With optB88-vdW//r2SCAN+rVV10, we obtain for the reaction OH* + ethanedithiol → C2H5S2* + H2O (ethanedithiol = 1,2-ethanedithiol) on methylated amorphous SiO2 (a model of SiOCH), with 2.8 Si-CH3 and 1.4 OH per nm² (1.45 nm² cell) (remark: r2SCAN+rVV10 missed its lab check on barriers; a lower path may exist; one patch of a glass that a learned potential made; the slab may have a lower form) a reaction barrier from the adsorbed state of 1.84 eV and a TS energy relative to separated reactants of 0.85 eV.